Simulation summary

At the r²SCAN level, cubic MgHg3Se4 (P-43m) shows a ΔH_f of -0.54 eV atom⁻¹. At the SevenNet-l3i5+D3(BJ) (machine-learned potential) level, triclinic RbScZnBr3Cl3 (P1) shows a ΔH_f of -1.78 eV atom⁻¹. At the HSE level, orthorhombic Ca2CdCuGa6 (C222) shows a ΔH_f of -0.37 eV atom⁻¹. According to r²SCAN, triclinic TaTiMo10 (P-1) has a ΔH_f of -0.11 eV atom⁻¹. According to PET-OMat-S (machine-learned potential), Y2Ni2GeSi (P-6m2) has a ΔH_f of -0.78 eV atom⁻¹. At the r2SCAN+rVV10 level, orthorhombic YZn3Cu2 (Cmmm) shows a ΔH_f of -0.30 eV atom⁻¹. According to HSE, monoclinic Al5NP3Sb (Cm) has a ΔH_f of -0.59 eV atom⁻¹. At the HSE level, Au2Sn (P4/nmm) (remark: doubtful: it includes the strain energy of another functional's geometry) shows a ΔH_f of -0.06 eV atom⁻¹. At the GGA-PBEsol level, monoclinic Li4TeSeS4 (C2/m) shows a ΔH_f of -0.73 eV atom⁻¹. According to WC, Cs3Cl2Br (P-3m1) (remark: doubtful: it includes the strain energy of another functional's geometry) has a ΔH_f of -2.18 eV atom⁻¹. At the DFT-LDA level, orthorhombic HgZn2S2Te (Imm2) (remark: doubtful: it includes the strain energy of another functional's geometry) shows a ΔH_f of -0.50 eV atom⁻¹. According to r²SCAN, rhombohedral Ge3Te4 (R-3m) (remark: doubtful: it includes the strain energy of another functional's geometry) has a ΔH_f of -0.01 eV atom⁻¹. According to BEEF-vdW, hexagonal RuAu3 (P-6m2) has a ΔH_f of 0.27 eV atom⁻¹. At the MACE-MPA-0 (machine-learned potential) level, rhombohedral LiCdAs (R-3m) (remark: doubtful: it includes the strain energy of another functional's geometry) shows a ΔH_f of -0.31 eV atom⁻¹. According to r2SCAN+D3(BJ)-ATM, tetragonal SbNbO4 (I4_1/a) has a ΔH_f of -2.16 eV atom⁻¹. At the GGA-PBEsol level, RuCo5 (P-62m) shows a ΔH_f of 0.09 eV atom⁻¹. At the SOGGA level, rhombohedral BeCd2ZnS4 (R3m) shows a ΔH_f of -0.65 eV atom⁻¹. According to vdW-DF-cx, hexagonal Zr3Ag2AuAl3 (P-62m) has a ΔH_f of -0.36 eV atom⁻¹. At the SevenNet-l3i5 (machine-learned potential) level, monoclinic MgAgSe2O6 (C2/m) shows a ΔH_f of -1.03 eV atom⁻¹. At the r²SCAN level, rhombohedral Pt3Ag5 (R-3m) shows a ΔH_f of -0.05 eV atom⁻¹. At the r2SCAN+SOC level, tetragonal Na2InPS4 (I-42m) shows a ΔH_f of -0.81 eV atom⁻¹. According to N12, orthorhombic Ba4PCl5 (Immm) (remark: doubtful: it includes the strain energy of another functional's geometry) has a ΔH_f of -2.12 eV atom⁻¹. At the vdW-DF-cx level, WZrSiGe (Pmm2) (remark: doubtful: it includes the strain energy of another functional's geometry) shows a ΔH_f of -0.20 eV atom⁻¹. According to DFT-LDA, rhombohedral K5AuSb2 (R-3m) (remark: doubtful: it includes the strain energy of another functional's geometry) has a ΔH_f of -0.51 eV atom⁻¹. At the r2SCAN+SOC level, V2Cu3Ir3 (P-6m2) shows a ΔH_f of -0.25 eV atom⁻¹. At the GGA-PBEsol level, tetragonal PtNi2Ge3 (P4/mmm) shows a ΔH_f of -0.12 eV atom⁻¹. According to SCAN, L12 TiIr3 (Pm-3m) has a ΔH_f of -0.88 eV atom⁻¹. At the PET-OMat-S (machine-learned potential) level, TaPt2 (Cmcm) (remark: doubtful) shows a ΔH_f of -0.76 eV atom⁻¹. According to GGA-PBEsol, monoclinic Be2Ge2P3Bi (C2) has a ΔH_f of -0.09 eV atom⁻¹. According to r²SCAN, rhombohedral SrMgTe2 (R-3m) has a ΔH_f of -1.47 eV atom⁻¹. According to GGA-PBEsol, orthorhombic Mg3CdO4 (Imm2) has a ΔH_f of -2.24 eV atom⁻¹. At the HSE level, orthorhombic SnZn4Te5 (Imm2) shows a ΔH_f of -0.46 eV atom⁻¹.